When indium aluminum phosphide (In$_{2}$AlP$_{3}$) in I$\bar{4}$m2 is calculated with strained cells' levels (r²SCAN, without spin-orbit coupling), the conduction-band deformation potential is 5.1 eV.

We ran strained cells' levels (r²SCAN, without spin-orbit coupling) on CuZn3InS5 in P1 and found that its conduction-band deformation potential is 5.6 eV.

When Cu$_{2}$ZnSiSe$_{2}$S$_{2}$ in Pc (temperature: 600, bands: hse06, carriers: electrons, doping: 19) is calculated with strained cells' levels (r²SCAN, without spin-orbit coupling), the conduction-band deformation potential is 7.0 eV.

We ran strained cells' levels (r²SCAN, without spin-orbit coupling) on MgHg2S3 in Imm2 and found that its conduction-band deformation potential is 3.6 eV.

When BeZnSi2As4 in I-4 is calculated with strained cells' levels (r²SCAN, without spin-orbit coupling), the conduction-band deformation potential is 2.3 eV.

When strontium indium arsenide (SrIn$_{2}$As$_{2}$) in P2/m is calculated with strained cells' levels (r²SCAN, without spin-orbit coupling), the conduction-band deformation potential is 3.0 eV.

When ordered Mg$_{0.8}$Cd$_{0.2}$Te in P3m1 is calculated with strained cells' levels (r²SCAN, without spin-orbit coupling), the conduction-band deformation potential is 3.5 eV.

When sulvanite-type Cu$_{3}$TaSe$_{4}$ is calculated with strained cells' levels (r²SCAN, without spin-orbit coupling), the conduction-band deformation potential is 2.3 eV.

When potassium sodium telluride (KNaTe) in Pnma is calculated with strained cells' levels (r²SCAN, without spin-orbit coupling), the conduction-band deformation potential is 2.3 eV.

When ordered Mg$_{0.5}$Cd$_{0.5}$Se$_{0.5}$S$_{0.5}$ in P3m1 is calculated with strained cells' levels (r²SCAN, without spin-orbit coupling), the conduction-band deformation potential is 3.3 eV.

When Ag$_{2}$ZnGeTe$_{4}$ in I$\bar{4}$ is calculated with strained cells' levels (r²SCAN, without spin-orbit coupling), the conduction-band deformation potential is 4.4 eV.

When CdGaSbTe in Pmn2$_{1}$ (temperature: 300, bands: hse06, carriers: electrons, doping: 19) is calculated with strained cells' levels (r²SCAN, without spin-orbit coupling), the conduction-band deformation potential is 7.1 eV.

When yttrium nickel antimonide (YNiSb) in F$\bar{4}$3m is calculated with strained cells' levels (r²SCAN, without spin-orbit coupling), the conduction-band deformation potential is 0.9 eV.

When sulvanite-type Cu$_{3}$VSe$_{4}$ is calculated with strained cells' levels (r²SCAN, without spin-orbit coupling), the conduction-band deformation potential is 1.7 eV.

When columbite-type CdV$_{2}$O$_{6}$ is calculated with strained cells' levels (r²SCAN, without spin-orbit coupling), the conduction-band deformation potential is 0.7 eV.

We ran strained cells' levels (r²SCAN, without spin-orbit coupling) on silver magnesium aluminum selenide (AgMg$_{2}$AlSe$_{4}$) in I$\bar{4}$2m and found that its conduction-band deformation potential is 3.8 eV.